DFT results

Task: estimate the DFT-HSE06 result for the (0001) surface of InAl11O17 (P63/mmc) (ending in half a plane of InO over Al, from the bulk band edges).
Answer: ionization potential (IP) 6.17 eV

Task: estimate the r2SCAN+rVV10 result for the (010) surface of BaYCuSe3 (Cmcm) (ending in Ba over 2 Se, from the bulk band edges).
Answer: ionization potential (IP) 2.50 eV

Task: estimate the DFT-HSE06 result for Sn₂O₃ (101̄) (C2/m) (O termination above SnO, from the bulk band edges).
Answer: ionization potential (IP) 5.65 eV

Q: What does r2SCAN+rVV10 give for Ba₂SnTe₂Se₂ (101̄) (P2₁/m) (Ba termination above Te, from the bulk band edges)?
A: The ionization potential (IP) is 4.26 eV.

Q: What does r2SCAN+rVV10 give for the (100) surface of PSe (P21/c) (ending in Se over PSe, from the bulk band edges)?
A: The ionization potential (IP) is 5.65 eV.

Task: estimate the r2SCAN+U result for the (110) surface of ZnGa2VO6 (C2/c) (ending in O over O and V, from the bulk band edges).
Answer: ionization potential (IP) 6.37 eV

Q: What does DFT-HSE06 give for CuIrSiS₄ (101) (Imma) (Si termination above Cu, from the bulk band edges)?
A: The ionization potential (IP) is 5.75 eV.

Q: What does DFT-HSE06 give for ordered SrZr₀.₂₅Ti₀.₇₅O₃ (100) (P4/mmm) (Sr₄O₄ termination above ZrTi₃O₈, from the bulk band edges)?
A: The ionization potential (IP) is 4.70 eV.

Task: estimate the DFT-r2SCAN result for HfO₂ (100) (Pca2₁) (O termination above O and Hf, from the bulk band edges).
Answer: ionization potential (IP) 7.99 eV

Q: What does r2SCAN+rVV10 give for the (0001) surface of HgP2 (P63/mmc) (ending in Hg over P, from the bulk band edges)?
A: The ionization potential (IP) is 4.78 eV.

Q: What does DFT-r2SCAN give for ordered Ga₀.₂Al₀.₈P (152) (Imm2) (GaAl₄P₅ termination above GaAl₄P₅, from the bulk band edges)?
A: The ionization potential (IP) is 5.87 eV.

Task: estimate the DFT-HSE06 result for RbLi₆(BO₃)₂F (031) (Pnma) (2 Li termination above Rb, from the bulk band edges).
Answer: ionization potential (IP) 5.86 eV

Q: What does DFT-HSE06 give for Ba₂HgS₃ (100) (Pnma) (Ba termination above S, from the bulk band edges)?
A: The ionization potential (IP) is 5.10 eV.

Task: estimate the DFT-HSE06 result for MgZn₂O₃ (010) (Cc) (MgZnO₂ termination above MgZnO₂, from the bulk band edges).
Answer: ionization potential (IP) 6.62 eV

Task: estimate the DFT-r2SCAN result for LaInF₆ (210) (Fm3̄m) (F termination above F and LaInF₂, from the bulk band edges).
Answer: ionization potential (IP) 9.53 eV

When MoTe2 (P63/mmc) is measured, the ionisation energy is 4.9 eV ((0001) face, photoemission).
Task: estimate the DFT-HSE06 result for MoTe₂ (0001) (P6̄m2) (Te termination above Mo, from the bulk band edges).
Answer: ionization potential (IP) 5.18 eV

Q: What does DFT-r2SCAN give for Na₂CrO₄·4H₂O (011) (P2₁/c) (H termination above half a layer of O, half a layer of O, H, NaH₂ and OH₂, from the bulk band edges)?
A: The ionization potential (IP) is 7.25 eV.

Task: estimate the DFT-HSE06 result for RbGaCr₂O₈ (001) (C2/m) (half a layer of Rb termination above O, from the bulk band edges).
Answer: ionization potential (IP) 6.32 eV

Q: What does DFT-r2SCAN give for CuMg₂GaS₄ (110) (I4̄2m) (CuGaS₂ termination above Mg₂S₂, from the bulk band edges)?
A: The ionization potential (IP) is 5.87 eV.

Q: What does DFT-HSE06 give for the (001) surface of SrCu3O4 (Cmmm) (ending in half a plane of Sr over Cu3O4, from the bulk band edges)?
A: The ionization potential (IP) is 2.92 eV.

Task: estimate the DFT-HSE06 result for diopside-type CaMgGe₂O₆ (110) (O termination above Ca, from the bulk band edges).
Answer: ionization potential (IP) 7.33 eV

Task: estimate the DFT-r2SCAN result for MgBe₂Se₃ (010) (Cc) (MgBeSe termination above Se, from the bulk band edges).
Answer: ionization potential (IP) 6.03 eV

Task: estimate the r2SCAN+rVV10 result for ordered Mg₀.₂₅Cd₀.₇₅Te (010) (Amm2) (MgCdTe₂ termination above Cd₂Te₂, from the bulk band edges).
Answer: ionization potential (IP) 5.62 eV

Q: What does DFT-HSE06 give for n = 2 Ruddlesden–Popper Sr₃Ti₂O₇ (101) (half a layer of Sr termination above O, Sr and O, from the bulk band edges)?
A: The ionization potential (IP) is 4.98 eV.